## cubic PdCu2Al (#216)
r2SCAN meta-GGA results
calculated density: 8.352 g/cm³
mean nearest-neighbour distance: 2.562 Å
a: 5.917 Å
average of the 8 shortest interatomic distances from the Pd site: 2.562 Å

## monoclinic Y6C3Se2S (#12)
GGA-PBEsol results
electronic DOS in a window of about ±0.4 eV centered on the Fermi energy: 0.153 states/eV per atom
Voigt–Reuss–Hill shear modulus: 74.45 GPa
VRH-averaged elastic modulus E: 181.1 GPa
highest phonon frequency at q = 0 for the cell used in the calculation: 454.9 cm⁻¹
enthalpy of mixing ΔH_mix from the R-3m end members Y2CS and Y2CSe: 5.214 meV per atom
VRH Poisson's ratio: 0.216